First-principles data

[HSE06 hybrid DFT] Cu3Ca3AsPSb (space group P-62c, No. 190) (remark: doubtful: it includes the strain energy of another functional's geometry): energy of mixing from Ca3Cu3As2Sb and Ca3Cu3P2Sb in the P-62m structure = 1.460 meV/atom